Computed values

[r2SCAN+rVV10] one Bi atom on free-standing monolayer 1H-MoS2 with two neighbouring empty S columns, where it lands: Bader effective charge of Bi, positive for electron loss = 0.31 e, μ_Bi (Hirshfeld) = 0.23 μ_B, net magnetic moment (spin) = 1 μ_B, shortest Bi–Mo distance d_min = 2.81 Å
[r2SCAN+rVV10] single Bi atom on freestanding 1H-MoSe2 monolayer with two adjacent Se column vacancies (four Se atoms missing), as adsorbed: Bader effective charge of Bi, positive for electron loss = 0.18 e, μ_Bi (Hirshfeld) = 0.02 μ_B, net magnetic moment (spin) = 1 μ_B, shortest Bi–Mo distance d_min = 2.81 Å
[r2SCAN+rVV10] one Bi atom on free-standing graphene with a 21.8° tilt boundary of pentagons and heptagons, where it lands: Bader effective charge of Bi, positive for electron loss = 0.03 e, μ_Bi (Hirshfeld) = 2.84 μ_B, net magnetic moment (spin) = 3 μ_B, shortest Bi–C distance d_min = 3.74 Å
[r2SCAN] single Bi impurity in OSG (SiCOH) with a CH3/Si ratio of 1, charge state 0, averaged over the lowest-energy site in each cell (remark: the glass is a bond-switching model): Bader effective charge of Bi, positive for electron loss = 0.27 e, net magnetic moment (spin) = 1.7 μ_B